Calculations on Mg3YTe4 (Cmmm) with optPBE-vdW yield a V/N of 28.2 Å³/atom.